Computed values

Within optB88-vdW//rev-vdW-DF2, the dissociation of adsorbed CH3 into adsorbed CH2 and H on Ru(10-11) (remark: the same calculation in rev-vdW-DF2 missed its lab check) is found to have an activation barrier from the adsorbed reactant of 0.48 eV. the bond-breaking step that turns adsorbed SiH4 into adsorbed SiH3 plus hydrogen adatom on Ni/Si-terminated NiSi(111) was studied in RPBE//rev-vdW-DF2 (remark: the saddle is mainly another motion than the bond's breaking; the reactant is unbound in this method, so this means little), where its activation barrier from the adsorbed reactant equals 0.25 eV. Within r2SCAN+rVV10//rev-vdW-DF2, the reaction Al(CH3CH(CH2)CH3)3Br* → Al(CH3CH(CH2)CH3)2Br* + CH3CH(CH2)CH3* on Al-terminated Al3Ti(110) (remark: the same calculation in rev-vdW-DF2 missed its lab check; only an estimate, as no saddle converged) is found to have an activation barrier from the adsorbed reactant of 0.50 eV. Within optB88-vdW//rev-vdW-DF2, the reaction Al(C2H5)3* → Al(C2H5)2* + C2H5* on Al/Ni-terminated NiAl(110) precovered with 2.1 CH2CHCH2 per nm² (0.94 nm² surface supercell) (remark: the same calculation in rev-vdW-DF2 missed its lab check on clean surfaces' barriers; only an estimate, as no saddle converged) is found to have an activation barrier from the adsorbed reactant of 0.26 eV, an energy of the transition state relative to the gas-phase reactant of -0.99 eV and an energy of the transition state less that on the clean surface, both relative to the gas of -0.01 eV. Within RPBE//rev-vdW-DF2, the CHC(C)C* fragmentation step giving CCC* + CH* on an Ni(111) slab is found to have an activation barrier from the adsorbed reactant of 0.59 eV. Within r2SCAN+rVV10//rev-vdW-DF2, the reaction CH3CH* → CH3* + CH* on Si-terminated TaSi2(10-12) (remark: the same calculation in rev-vdW-DF2 missed its lab check) is found to have an activation barrier from the adsorbed reactant of 1.77 eV. Within RPBE//rev-vdW-DF2, scission of chemisorbed CH3NH into adsorbed CH3N and adsorbed H on CsCl-type RuSi(110) with Ru/Si termination is found to have an activation barrier from the adsorbed reactant of 1.13 eV. Within optB88-vdW//rev-vdW-DF2, the SiHN(CH3)2(a) → SiN(CH3)2(a) + H(a) step on the C49-TiSi2(021) slab terminated by Si (bulk cell with a < c < b) (remark: the same calculation in rev-vdW-DF2 missed its lab check) is found to have an activation barrier from the adsorbed reactant of 0.45 eV. Within r2SCAN+rVV10//rev-vdW-DF2, splitting of (CH3)2NNH2* into N(CH3)2* and NH2* on the (111) face of rhodium with preadsorbed nitrogen at 6.0 × 10¹⁴ cm⁻² (1.01 nm² surface supercell) (remark: the same calculation in rev-vdW-DF2 missed its lab check on clean surfaces' barriers; the layer has a lower arrangement that the search missed; the layer rearranges into a higher form than its reference, and a lower one may exist; the slab's lower magnetic state isn't used) is found to have an activation barrier from the adsorbed reactant of 0.78 eV, a reverse activation barrier from the separately adsorbed products of 1.22 eV and an energy of the transition state less that on the clean surface, both relative to the gas of 0.27 eV. Within optB88-vdW//rev-vdW-DF2, the reaction SiH2N(CH3)2* → SiHN(CH3)2* + H* on Si-terminated ZrSi2(021) (axes c < a < b) (remark: the same calculation in rev-vdW-DF2 missed its lab check) is found to have an activation barrier from the adsorbed reactant of 0.57 eV. the reaction Ti(N(CH3)2)(NH2)* → Ti(HN(CH3)2)(NH)* on N/Ti-terminated TiN(100) was studied in optB88-vdW//rev-vdW-DF2 (remark: the same calculation in rev-vdW-DF2 missed its lab check), where its activation barrier from the adsorbed reactant equals 2.27 eV. the surface reaction CHNCH_ads → HCN_ads + CH_ads on tetragonal MoSi2(112), Si termination was studied in RPBE//rev-vdW-DF2 (remark: the surface itself rearranges), where its activation barrier from the adsorbed reactant equals 1.19 eV. the reaction BHI2* → BI2* + H* on Cu(111) was studied in rev-vdW-DF2 (remark: this method missed its lab check; only an estimate, as no saddle converged; the top lies below the separated reactants or products), where its activation barrier from the adsorbed reactant equals -0.07 eV and its energy of the transition state relative to the gas-phase reactant equals -0.71 eV. the reaction Al(CH3)F2* → AlF2* + CH3* on Al-terminated γ-TiAl(110) was studied in r2SCAN+rVV10//rev-vdW-DF2 (remark: the same calculation in rev-vdW-DF2 missed its lab check; only an estimate, as no saddle converged; the slab's lower magnetic state isn't used), where its activation barrier from the adsorbed reactant equals 0.88 eV and its energy of the transition state relative to the gas-phase reactant equals -1.30 eV. the reaction CH2CO* → CH2* + CO* on Si-terminated CoSi2(111) was studied in r2SCAN+rVV10//rev-vdW-DF2 (remark: the same calculation in rev-vdW-DF2 missed its lab check), where its activation barrier from the adsorbed reactant equals 1.14 eV and its energy of the transition state relative to the gas-phase reactant equals -0.88 eV. the dissociation of adsorbed HCO into adsorbed CO and H on Mo(111) was studied in RPBE//rev-vdW-DF2, where its activation barrier from the adsorbed reactant equals 0.12 eV. the elementary step CHNH2* + * → CNH2* + H* on Mo3Si(110) with Si termination was studied in r2SCAN+rVV10//rev-vdW-DF2 (remark: the same calculation in rev-vdW-DF2 missed its lab check), where its activation barrier from the adsorbed reactant equals 1.09 eV. CO_ad → Cad + O_ad on the (110) surface of W was studied in optB88-vdW//rev-vdW-DF2 (remark: the same calculation in rev-vdW-DF2 missed its lab check), where its activation barrier from the adsorbed reactant equals 0.63 eV and its energy of the transition state relative to the gas-phase reactant equals -1.31 eV. IrF6* dissociation to IrF5* + F* on NH/Ir(111) with 5.8 NH species/nm² (1.03 nm² surface supercell) was studied in rev-vdW-DF2 (remark: this method missed its lab check on clean surfaces' barriers; the layer rearranges into a higher form than its reference, and a lower one may exist), where its activation barrier from the adsorbed reactant equals 0.51 eV, its energy of the transition state relative to the gas-phase reactant equals -2.78 eV and its energy of the transition state less that on the clean surface, both relative to the gas equals -0.61 eV. the dissociation of adsorbed CNC(CH3)NC into adsorbed CNC(CH2)NC and H on Co(0001) was studied in r2SCAN+rVV10//rev-vdW-DF2 (remark: the same calculation in rev-vdW-DF2 missed its lab check), where its activation barrier from the adsorbed reactant equals 1.53 eV. Within rev-vdW-DF2, the reaction Sc(Me-amd)* → Sc* + Me-amd* on Sc/Si-terminated ScSi(010) (axes c < a < b) (Me-amd: N,N'-dimethylacetamidinate) (remark: this method missed its lab check; the program warned about an electronic state) is found to have an activation barrier from the adsorbed reactant of 1.39 eV. Within optB88-vdW//rev-vdW-DF2, *Mo(C6H6)(NH3) → *Mo(C6H6) + *NH3 on β-Mo2N(001) (Mo/N-terminated) (remark: the same calculation in rev-vdW-DF2 missed its lab check; close to its periodic image, so may depend on the cell's size) is found to have an activation barrier from the adsorbed reactant of 0.75 eV. scission of CHNH* into HCN* and H* on the (100) face of the δ phase of Ni2Si terminated by Ni (axes b < a < c) was studied in optB88-vdW//rev-vdW-DF2 (remark: the same calculation in rev-vdW-DF2 missed its lab check), where its activation barrier from the adsorbed reactant equals 1.50 eV. Within optB88-vdW//rev-vdW-DF2, OSiO* dissociation to SiO* + O* on Si-terminated IrSi(011) (cell axes ordered b < a < c) (remark: the same calculation in rev-vdW-DF2 missed its lab check) is found to have an activation barrier from the adsorbed reactant of 1.27 eV. Within optB88-vdW//rev-vdW-DF2, the decomposition of Nb(N(CH3)2)3* to Nb(N(CH3)2)2* and N(CH3)2* on the silicon-terminated (10-12) surface of NbSi2 (remark: the same calculation in rev-vdW-DF2 missed its lab check; the surface itself rearranges; the barrier may be too low, as DFT didn't follow the whole path) is found to have an activation barrier from the adsorbed reactant of 0.99 eV. Within RPBE//rev-vdW-DF2, cleavage of chlorine from surface-bound Al(CH3)2ClI, with Al(CH3)2I and Cl both staying adsorbed, on θ-CuAl2(001) terminated by aluminum (remark: a lower path, on which other bonds change too, may exist) is found to have an activation barrier from the adsorbed reactant of 0.74 eV. decomposition of adsorbed CHCHCCCHCHCC to adsorbed CCCHCHCC and adsorbed C2H2 on Al/Ir-terminated IrAl(110) was studied in optB88-vdW//rev-vdW-DF2 (remark: the same calculation in rev-vdW-DF2 missed its lab check), where its activation barrier from the adsorbed reactant equals 1.53 eV. Within rev-vdW-DF2, the elementary step AlI2* + * → AlI* + I* on Al3Ta(110) with Al termination (remark: this method missed its lab check; the top lies below the separated reactants or products) is found to have an activation barrier from the adsorbed reactant of 0.32 eV. Within optB88-vdW//rev-vdW-DF2, CH2CHC* dissociation to CHCHC* + H* on Si-terminated PtSi(011) (cell axes ordered b < a < c) (remark: the same calculation in rev-vdW-DF2 missed its lab check) is found to have an activation barrier from the adsorbed reactant of 1.53 eV. Within RPBE//rev-vdW-DF2, the bond-breaking step that turns adsorbed AlHI2 into adsorbed AlHI plus iodine adatom on Al/Sc-terminated Al3Sc(111) is found to have an activation barrier from the adsorbed reactant of 0.11 eV and an energy of the transition state relative to the gas-phase reactant of -1.13 eV. Within RPBE//rev-vdW-DF2, the elementary step *PO → *O + *P on the Al-terminated (100) surface of RuAl is found to have an activation barrier from the adsorbed reactant of 0.45 eV. Within optB88-vdW//rev-vdW-DF2, the reaction SiI3N(C(CH3)(NCH(CH3)2))(CH(CH3)2)* → iPr-amd* + SiI3* on Si-terminated NiSi2(111) (iPr-amd: N,N'-diisopropylacetamidinate) (remark: the same calculation in rev-vdW-DF2 missed its lab check; a lower, chelated state may have been missed) is found to have an activation barrier from the adsorbed reactant of 1.59 eV.